{"formula": "trigonal Ce2N2Se", "sg": "P-3m1", "xc": "r2SCAN", "volume [Å³ per atom]": 18.7}